We ran r²SCAN on YMg5Pt6 (#10) and found that its resistivity times mean free path along worst axis is 20.4 ×10⁻¹⁶ Ω m².
When Ti2VIn (#123) is calculated with r²SCAN, the resistivity times mean free path along worst axis is 75.5 ×10⁻¹⁶ Ω m².
We ran r²SCAN on Ca2RhPt2 (Immm) and found that its resistivity times mean free path along worst axis is 98.3 ×10⁻¹⁶ Ω m².
We ran r²SCAN on ScNi4 (#12) and found that its resistivity times mean free path along worst axis is 14.9 ×10⁻¹⁶ Ω m² and its spin polarisation of current is 21 %.
When TaAlGe (#22) is calculated with r²SCAN, the resistivity times mean free path along worst axis is 17.2 ×10⁻¹⁶ Ω m².
When LiBaHgF6 (P312) is calculated with r²SCAN, the resistivity times mean free path along worst axis is 166 ×10⁻¹⁶ Ω m² and the spin polarisation of current is -100 %.
When Sc4NbZn5 (#123) is calculated with r²SCAN, the resistivity times mean free path along worst axis is 17.6 ×10⁻¹⁶ Ω m².
We ran r²SCAN on CuNiSeS (#160) and found that its resistivity times mean free path along worst axis is 32.4 ×10⁻¹⁶ Ω m².
We ran r²SCAN on WMnRh6 (#123) and found that its resistivity times mean free path along worst axis is 10.3 ×10⁻¹⁶ Ω m² and its spin polarisation of current is 4 %.
When CaCu2P4 (#70) is calculated with r²SCAN, the resistivity times mean free path along worst axis is 96.2 ×10⁻¹⁶ Ω m².
When Ni6CuZn (#187) is calculated with r²SCAN, the resistivity times mean free path along worst axis is 9.12 ×10⁻¹⁶ Ω m² and the spin polarisation of current is 54 %.
When TiTaVRh (P4mm) is calculated with r²SCAN, the resistivity times mean free path along worst axis is 40.7 ×10⁻¹⁶ Ω m².
When Ti3CoPt2 (#123) is calculated with r²SCAN, the resistivity times mean free path along worst axis is 33.2 ×10⁻¹⁶ Ω m² and the spin polarisation of current is 18 %.
When Y2Rh5InGe2 (#127) is calculated with r²SCAN, the resistivity times mean free path along worst axis is 93.0 ×10⁻¹⁶ Ω m².
When Nb2W6Mo3 (#12) is calculated with r²SCAN, the resistivity times mean free path along worst axis is 12.0 ×10⁻¹⁶ Ω m².
When Sc4Ge2O (#139) is calculated with r²SCAN, the resistivity times mean free path along worst axis is 30.2 ×10⁻¹⁶ Ω m² and the spin polarisation of current is 32 %.
We ran r²SCAN on YAg2Ga (P63/mmc) and found that its resistivity times mean free path along worst axis is 17.6 ×10⁻¹⁶ Ω m².
When PdBiSb (Pmn21) is calculated with r2SCAN+rVV10, the resistivity times mean free path along worst axis is 17.6 ×10⁻¹⁶ Ω m².
We ran r²SCAN on La2Ni3OsSi4 (P-4m2) and found that its resistivity times mean free path along worst axis is 92.6 ×10⁻¹⁶ Ω m².
When La4AuAsS2 (#10) is calculated with r2SCAN+rVV10, the resistivity times mean free path along worst axis is 38.1 ×10⁻¹⁶ Ω m².
When Ba4AlSb4 (#137) is calculated with r2SCAN+rVV10, the resistivity times mean free path along worst axis is 48.4 ×10⁻¹⁶ Ω m².
When MgAgGa (#189) is calculated with r²SCAN, the resistivity times mean free path along worst axis is 17.4 ×10⁻¹⁶ Ω m².
We ran r²SCAN on Co6ZnAl5 (#65) and found that its resistivity times mean free path along worst axis is 25.5 ×10⁻¹⁶ Ω m².
We ran r²SCAN on Cu2ZnAl (#123) and found that its resistivity times mean free path along worst axis is 10.6 ×10⁻¹⁶ Ω m².
When La2FeSn4 (Amm2) is calculated with r²SCAN, the resistivity times mean free path along worst axis is 78.2 ×10⁻¹⁶ Ω m².
We ran r²SCAN on Na4HgTl3 (#115) and found that its resistivity times mean free path along worst axis is 46.8 ×10⁻¹⁶ Ω m².
We ran r²SCAN on LaNiAl (P21/c) and found that its resistivity times mean free path along worst axis is 43.6 ×10⁻¹⁶ Ω m².
We ran r²SCAN on Co2Ni2Pt (#12) and found that its resistivity times mean free path along worst axis is 7.76 ×10⁻¹⁶ Ω m² and its spin polarisation of current is 43 %.
When Sc6Ag5Zn (#71) is calculated with r²SCAN, the resistivity times mean free path along worst axis is 12.4 ×10⁻¹⁶ Ω m².
When Nb9Mo (#11) is calculated with r²SCAN, the resistivity times mean free path along worst axis is 7.74 ×10⁻¹⁶ Ω m².
When ZrCuSn (#62) is calculated with r²SCAN, the resistivity times mean free path along worst axis is 29.4 ×10⁻¹⁶ Ω m².
When CrNi12Ga3 (P4/mmm) is calculated with r²SCAN, the resistivity times mean free path along worst axis is 35.5 ×10⁻¹⁶ Ω m² and the spin polarisation of current is 25 %.